Simulation summary

Formula	System	Functional	Remark	Net s spin on the atom (in its PAW sphere) [electrons]	Net p spin on the atom (in its PAW sphere) [electrons]	Net d spin on the atom (in its PAW sphere) [electrons]
InGaZnO$_{4}$ in a low-density amorphous state at 4.75 g/cm³	Ga atom (neighbours O at 1.84, 1.86, 1.91 and 1.94 Å; nearest metal Ga at 2.81 Å; 4.01 Å from the defect) at an O vacancy holding two H (charge +1; as H2; the missing O was bonded to 1 Ga and 2 Zn; nearest metals Ga at 1.8 Å, Zn at 2.6 Å, Zn at 2.8 Å, In at 3.1 Å and Ga at 3.7 Å)	LAK on r2SCAN geometries	a learned potential made the glass; the structure isn't a minimum in HSE06; this form is never the stable one in HSE06	0.001	-0.001	0.002